With MACE-MPA-0 (machine-learned potential), we obtain for TiVMoCo (#99) a cell volume per atom of 13.9 Å³ per atom.
Calculations on Be5Zn5S8Te2 (#8) with r2SCAN yield a lattice parameter along the a axis of 26.75 Å, a lattice constant b of 3.724 Å and a cell parameter along the c axis of 7.502 Å.